Compound & System & Functional & min. Cu-C distance (centre to ligand) [Å] & Maximum centre-to-ligand Cu–C distance [Å] & θ(C-Cu-Cp) [degrees] \\
\hline
gaseous CuCp(CO) & name: carbonyl(cyclopentadienyl)copper & ωB97X-D3(BJ) & 1.801 & 2.192 & 180 \\